Calculated properties

Q: What does LDA give for 24R-SiC (R3m, no. 160)?
A: The electron effective mass is 0.44 electron masses.
In the lab, SiC (α, P63mc) shows an electron mass of 0.6 m_e (averaged effective mass).

Task: estimate the vdW-DF2 result for Sb2S2Te (I41md).
Answer: electron effective mass 0.55 electron masses

Task: estimate the r2SCAN result for Y2Sc2InGa2N7 (Imm2, no. 44) (+2% biaxial strain in the (010) plane, other dimensions held).
Answer: electron effective mass 0.21 electron masses

Task: estimate the PBEsol result for SiO2 (I4/mmm, no. 139) (at 3 GPa).
Answer: electron effective mass 0.61 electron masses
In experiments on SiO2 (amorphous), the electron mass is 0.5 m_e (film, tunnelling effective mass, thermally grown thin oxide, Fowler-Nordheim tunnelling).

Q: What does PBE give for CdBeSSe (P3m1, no. 156)?
A: The electron effective mass is 0.17 electron masses.

Task: estimate the PBE result for Ta2O5 (Pmm2, no. 25) (+1.6% biaxial strain in the (001) plane).
Answer: electron effective mass 0.55 electron masses

Q: What does vdW-DF2 give for ordered W0.5Mo0.5O2 (P-6m2, no. 187)?
A: The electron effective mass is 0.68 electron masses.

Q: What does PBE give for Ta2NbSbO10 (Amm2, no. 38)?
A: The electron effective mass is 1.40 electron masses.